Simulation summary

Formula, Space group, Case, Functional, Work function [eV]
Ge1 Pd1 Pt1 Si1 (010), "Pmc2_1, #26", 18.3 Å film, PBEsol, 4.34